Computed values

At the rev-vdW-DF2//r2SCAN+rVV10 level, the reaction [C2H3O2]* + Ru(cymene)(chd) → [C2H3O2]Ru(cymene)* + chd (Ru(cymene)(chd) = (1,3-cyclohexadiene)(p-cymene)ruthenium) at a full inhibitor layer of acetic acid (bound by AcOH + OH* → C2H3O2* + H2O; 0.7 per nm²) on methylated amorphous SiO2 (a model of SiOCH), with 2.8 Si-CH3 and 1.4 OH per nm² (1.45 nm² cell) (remark: not checked against measurements; from a constrained structure, not a true saddle; one patch of a glass that a learned potential made; the constraint may raise the top; the slab may have a lower form; the true top may be higher) shows a transition-state level, with the zero of energy at the separated reactants of 2.45 eV and a ΔE‡ (from the adsorbed state) of 3.14 eV. At the r2SCAN on r2SCAN+rVV10 geometries level, the reaction P-O + H2 → P-H + H-O of one molecule with one P-O bond in phosphorus-doped oxide (PSG) with 1 P per 8 Si (Si32P4O74 cell) (lowest found in a search over such bonds) (remark: barely checked against measurements; the glass is a bond-switching model; probably about 0.2 eV too low, to judge by coupled cluster on molecules; a higher saddle may lie on the way; the H passes by way of another atom) shows an energy of the activated complex relative to the free gas and the bare glass of 2.16 eV. According to optB88-vdW//r2SCAN+rVV10, the reaction [C2F3O2]* + HfCl4 → Cl* + [C2F3O2]HfCl3* at a full inhibitor layer of CF3COOH (bound by CF3COOH → C2O2F3* + ½ H2; 6.3 per nm²) on bare Ru(0001) (1.57 nm² cell) (remark: not checked against measurements; a higher saddle may lie on the way; from a constrained structure, not a true saddle) has a transition-state level, with the zero of energy at the separated reactants of 1.72 eV and a ΔE‡ (from the adsorbed state) of 2.16 eV. According to optB88-vdW//r2SCAN+rVV10, the reaction Ru(EtCp)2 → C14H17Ru* + H* (by C-H scission; Ru(EtCp)2 = bis(ethylcyclopentadienyl)ruthenium) at a full inhibitor layer of acetic acid (bound by AcOH → C2H3O2* + ½ H2; 7.4 per nm²) on bare W(110) (1.48 nm² cell) (remark: not checked against measurements; from a constrained structure, not a true saddle; the inhibitors move aside, over an unknown barrier) has a transition-state level, with the zero of energy at the separated reactants of 3.17 eV, a ΔE‡ (from the adsorbed state) of 3.91 eV and a transition-state energy difference between the inhibited and uninhibited surfaces (inhibited − uninhibited, each at its best site) of 6.29 eV. At the RPBE//r2SCAN+rVV10 level, the reaction O-H* + HfCl4 → O-HfCl3* + HCl (first ligand exchange) on hydroxylated monoclinic ZrO2(-111), with 4.5 bridging OH per nm² (1.33 nm² cell) (remark: r2SCAN+rVV10 missed its lab check on barriers) shows a ΔE‡ measured from the infinitely separated reactants of -0.07 eV, a reverse reaction barrier measured from an intermediate of 0.80 eV and an overall reaction barrier, maximum energy rise from any state to a subsequent state, including product desorption of 1.07 eV. According to r2SCAN+rVV10, the reaction Si-Si + HF → Si-F + H-Si of one molecule with one Si-Si bond in a-Si:H with 10 at.% H (H12Si108 model) (at one 2.45 Å bond picked for a low transition state, with the attacked Si bonded to 4 Si, and the leaving Si to 4 Si at angles of 102°, 114° and 118° to the bond) (remark: barely checked against measurements; a learned potential made the glass; other bonds change too; some cells of the glass have a lower form; probably about 0.2 eV too low, to judge by coupled cluster on molecules; the highest of 4 saddles; a higher saddle may lie on the way) has an energy of the activated complex relative to the free gas and the bare glass of 0.58 eV. According to optB88-vdW//r2SCAN+rVV10, the reaction C4H10N* + H2O → BuNH2 + OH* at a full inhibitor layer of butylamine (bound by BuNH2 → C4H10N* + ½ H2; 6.1 per nm²) on bare Cu(111) surface (1.48 nm² cell) (remark: r2SCAN+rVV10 missed its lab check on layers' densities and losses; an unconfirmed saddle) has a transition-state level, with the zero of energy at the separated reactants of 0.32 eV and a highest barrier measured from an on-path minimum of 0.01 eV. According to rev-vdW-DF2//r2SCAN+rVV10, the reaction Ru(chd)(CO)3 → RuC9H8O3(NH2)* (in which the surface's Si-N bond parts, with what it took from the surface in brackets; Ru(chd)(CO)3 = tricarbonyl(1,3-cyclohexadiene)ruthenium) at a full inhibitor layer of acetylacetone (enol) (bound by Hacac + NH2* → C5H7O2* + NH3; 3.4 per nm²), less one molecule per cell, on NH2/NH-terminated amorphous Si3N4 (4.3 NH2/nm², 4.3 NH/nm²) (1.16 nm² cell) (remark: not checked against measurements; a lower path may exist; its edge-sharing tetrahedra may be unusually reactive; one patch of a glass that a learned potential made; the slab has a lower form) has a transition-state level, with the zero of energy at the separated reactants of 1.08 eV, a ΔE‡ (from the adsorbed state) of 1.76 eV and a transition-state energy difference between the inhibited and uninhibited surfaces (inhibited − uninhibited, each at its best site) of 0.14 eV. According to r2SCAN+rVV10, the reaction Si-O + H2O → Si-OH + H-O of one molecule with one Si-O bond in Y2Si2O7 in the amorphous state (at one 1.57 Å bond picked for a low transition state, with the attacked Si bonded to 4 O, and the leaving O to 1 Si and 1 Y at an angle of 139° to the bond) (remark: barely checked against measurements; a learned potential made the glass; other bonds change too; probably about 0.2 eV too low, to judge by coupled cluster on molecules; the search is unsure in glasses with a metal; the highest of 2 saddles; the attacked bond doesn't fully break; includes a lasting rearrangement of the glass; a higher saddle may lie on the way) has an energy of the activated complex relative to the free gas and the bare glass of -0.06 eV. At the RPBE//r2SCAN+rVV10 level, the reaction GaCH3(g) + NH2* → NH(GaH(CH3))* (insertion in a surface bond) at a surface Al atom on otherwise H-covered AlN(0001) (H on three top atoms in four, a neighbouring Al bears H, 1.00 nm² cell) (remark: not checked against measurements; a higher saddle may lie on the way; the surface rearranged as it relaxed) shows a ΔE‡ measured from the infinitely separated reactants of 0.71 eV and a reverse activation energy of 2.03 eV. At the r2SCAN+rVV10 level, the reaction MoOCl4 → MoOCl4* (between the inhibitors) at a full inhibitor layer of butanal (bound by butanal → C4H7O* + ½ H2; 5.9 per nm²), less one molecule per cell, on bare Mo(110) (1.54 nm² cell) (remark: not checked against measurements; the top may be a constrained point on the way into the layer) shows a transition-state level, with the zero of energy at the separated reactants of -1.28 eV. According to optB88-vdW//r2SCAN+rVV10, the reaction O-[C6H11]* + MoO2Cl2 → O-MoOCl2(O[C6H11])* at a full inhibitor layer of 3-hexyne (bound by hexyne + H* → C6H11*; 2.5 per nm²) on amorphous HfO2 film surface with an areal OH density of 6.7/nm² (1.19 nm² cell) (remark: not checked against measurements; from a constrained structure, not a true saddle; one patch of a glass that a learned potential made) has a transition-state level, with the zero of energy at the separated reactants of 0.92 eV and a ΔE‡ (from the adsorbed state) of 1.43 eV. At the rev-vdW-DF2//r2SCAN+rVV10 level, the reaction O-H* + MoOCl4 → O-MoCl4(OH)* on 4H-SiC(0001) with each outermost Si atom capped by a single OH (0.98 nm² cell) (remark: r2SCAN+rVV10 missed its lab check on barriers; a lower path may exist; on the hexagonally stacked one of this polytype's two terraces) shows a transition-state level, with the zero of energy at the separated reactants of 0.83 eV. At the rev-vdW-DF2//r2SCAN+rVV10 level, the reaction Ru(cymene)(chd) → Ru(chd)* + cymene* (Ru(cymene)(chd) = (1,3-cyclohexadiene)(p-cymene)ruthenium) on bare TiSi2(001) in the C54 phase (1.57 nm² cell) (remark: r2SCAN+rVV10 missed its lab check on barriers; a higher saddle may lie on the way; a lower path may exist; its electronic state is in doubt; other bonds change too; the saddle covers only part of the step; the saddle may be that of another motion; the slab has a lower form) shows a transition-state level, with the zero of energy at the separated reactants of -2.07 eV. According to ωB97M-V//r2SCAN+rVV10, the reaction Mo(CO)6 → Mo(CO)5* + CO at a full inhibitor layer of butylphosphonic acid (bound by BuPO3H2 + OH* → PC4H10O3* + H2O; 5.4 per nm²), less one molecule per cell, on amorphous Al2O3 with 7.2 OH per nm² (1.11 nm² cell) (remark: not checked against measurements; from a constrained structure, not a true saddle; one patch of a glass that a learned potential made; the reference layer relaxed to a lower form; the slab has a lower form) has a transition-state level, with the zero of energy at the separated reactants of 4.32 eV and a ΔE‡ (from the adsorbed state) of 5.03 eV. At the r2SCAN+rVV10 level, the reaction Si-O + H2 → Si-H + H-O of one molecule with one Si-O bond in HfSiO4 in the amorphous state (at one 1.59 Å bond picked for a low transition state, with the attacked Si bonded to 4 O, and the leaving O to 1 Si and 1 Hf at an angle of 103° to the bond) (remark: barely checked against measurements; a learned potential made the glass; probably about 0.2 eV too low, to judge by coupled cluster on molecules; the search is unsure in glasses with a metal; the attacked bond doesn't fully break) shows an energy of the activated complex relative to the free gas and the bare glass of 1.58 eV and an activation energy relative to the molecule's lowest-energy state next to the bond of 1.56 eV. According to rev-vdW-DF2//r2SCAN+rVV10, the reaction Ru(cymene)(chd) → Ru(cymene)* + chd (with one of the surface's OH pulled off it and onto the Ru in the product's settled form; Ru(cymene)(chd) = (1,3-cyclohexadiene)(p-cymene)ruthenium) on model native oxide of Cu: Cu2O(100), bridging OH coverage 5.6 per nm² (1.43 nm² cell) (remark: r2SCAN+rVV10 missed its lab check on barriers; a higher saddle may lie on the way; a lower path may exist; the saddle may be that of another motion) has a transition-state level, with the zero of energy at the separated reactants of 1.46 eV. At the optB88-vdW//r2SCAN+rVV10 level, the reaction Ru(tmm)(CO)3 → Ru(tmm)(CO)2* + CO* (Ru(tmm)(CO)3 = tricarbonyl(trimethylenemethane)ruthenium) at a full inhibitor layer of benzotriazole (bound by benzotriazole → C6H4N3* + ½ H2; 5.0 per nm²), less one molecule per cell, on clean TiN(100) surface (1.78 nm² cell) (remark: not checked against measurements; a higher saddle may lie on the way; from a constrained structure, not a true saddle) shows a transition-state level, with the zero of energy at the separated reactants of 2.59 eV, a ΔE‡ (from the adsorbed state) of 3.16 eV and a transition-state energy difference between the inhibited and uninhibited surfaces (inhibited − uninhibited, each at its best site) of 3.16 eV. At the PBE0-D3(BJ) on r2SCAN+rVV10 geometries level, the reaction Si-O + HF → Si-F + H-O of one molecule with one Si-O bond in methyl-terminated OSG (SiCOH) with Me/Si ≈ 0.33 (Si30C10O55H30 cell) (at one 1.63 Å bond picked for a low product, with the attacked Si bonded to 3 O and 1 C, and the leaving O to 2 Si at an angle of 151° to the bond) (remark: barely checked against measurements; the glass is a bond-switching model; probably about 0.2 eV too low, to judge by coupled cluster on molecules) shows an energy of the activated complex relative to the free gas and the bare glass of 0.86 eV and an activation energy relative to the molecule's lowest-energy state next to the bond of 0.85 eV. At the HSE06-D3(BJ)//r2SCAN+rVV10 level, the reaction MoCl5 → MoCl4* + Cl* at a full inhibitor layer of trimethoxy(propyl)silane (bound by Si(nPr)(OMe)3 + H* → SiC5H13O2* + CH4O; 2.0 per nm²) on amorphous TiO2 film surface with an areal OH density of 4.1/nm² (1.46 nm² cell) (remark: not checked against measurements; from a constrained structure, not a true saddle; one patch of a glass that a learned potential made; the true top may be higher) shows a transition-state level, with the zero of energy at the separated reactants of -1.13 eV and a transition-state energy difference between the inhibited and uninhibited surfaces (inhibited − uninhibited, each at its best site) of 0.44 eV. According to r2SCAN+rVV10, the reaction O-[C3H9Si]* + HfCl4 → O-HfCl3* + [C3H9Si]Cl at a full inhibitor layer of (dimethylamino)trimethylsilane (bound by SiMe3(NMe2) + H* → SiC3H9* + C2H7N; 2.5 per nm²) on disordered RuO2 on Ru(0001) with an OH density of 3.8 nm⁻² (ruthenium native-oxide model) (1.57 nm² cell) (remark: not checked against measurements; one patch of a glass that a learned potential made) has a transition-state level, with the zero of energy at the separated reactants of 1.79 eV, a ΔE‡ (from the adsorbed state) of 2.24 eV, a reaction energy before product desorption, relative to the separated reactants of -0.52 eV and a ΔE_rxn (separated reactants → separated products) of -0.66 eV. According to r2SCAN on r2SCAN+rVV10 geometries, the reaction Si-C + HCl → Si-Cl + H-C of one molecule with one Si-C bond in hydrogenated amorphous SiCN with 39 atomic percent hydrogen (simulated as Si36N22C28H54) (at one 1.85 Å bond picked as typical, with the attacked Si bonded to 1 H, 1 N and 2 C, and the leaving C to 1 H and 3 Si at angles of 106°, 110° and 116° to the bond) (remark: barely checked against measurements; the glass is a bond-switching model; probably about 0.2 eV too low, to judge by coupled cluster on molecules; the highest of 2 saddles) has an energy of the activated complex relative to the free gas and the bare glass of 2.35 eV and an activation energy relative to the molecule's lowest-energy state next to the bond of 2.30 eV. At the PBE0-D3(BJ) on r2SCAN+rVV10 geometries level, the reaction Si-N + HBr → Si-Br + H-N of one molecule with one Si-N bond in Si2N2O in the amorphous state (at one 1.72 Å bond picked for a low transition state, with the attacked Si bonded to 1 O and 3 N, and the leaving N to 3 Si at angles of 87° and 122° to the bond) (remark: barely checked against measurements; a learned potential made the glass; probably about 0.2 eV too low, to judge by coupled cluster on molecules; the highest of 2 saddles; the attacked bond doesn't fully break) shows an energy of the activated complex relative to the free gas and the bare glass of 0.48 eV and an activation energy relative to the molecule's lowest-energy state next to the bond of 0.25 eV. According to r2SCAN on r2SCAN+rVV10 geometries, the reaction Si-N + H2O → Si-OH + H-N of one molecule with one Si-N bond in Si4O5N2 in the amorphous state (at one 1.75 Å bond picked for a low transition state, with the attacked Si bonded to 2 O and 2 N, and the leaving N to 3 Si at angles of 115° and 129° to the bond) (remark: barely checked against measurements; a learned potential made the glass; probably about 0.2 eV too low, to judge by coupled cluster on molecules; the attacked bond doesn't fully break) has an energy of the activated complex relative to the free gas and the bare glass of 0.17 eV and an activation energy relative to the molecule's lowest-energy state next to the bond of 0.60 eV.